Computed values

Formula	Symmetry	lab value	Functional	Computed band gap [eV]
AgHgAsO4	Fdd2	-	r2SCAN meta-GGA	0.18
Mg3ZnTe4	I-42m	-	HSE06 hybrid DFT	2.94
4H-SnSe2	P6_3mc	SnSe2 (P-3m1): band gap = 1.03 eV (n-type)	HSE06+D3	0.91
K3SbS4	I-43m	-	r2SCAN+rVV10	2.63